CHfSbTi (space group P-6m2); PET-OMat-S (machine-learned potential); minimum optical phonon frequency ω_min at the Γ point (imaginary modes negative) 60.96 cm^-1
Ba3P4Zn2 (space group C2/m); PBEsol; minimum optical phonon frequency ω_min at the Γ point (imaginary modes negative) 56.05 cm^-1